DFT results

At the r2SCAN meta-GGA level, alpha-SrTa2O6 shows an E_f of -3.3 eV atom⁻¹.
According to rev-vdW-DF2, NOBr (space group P21/c) has an E_f of 0.0 eV atom⁻¹.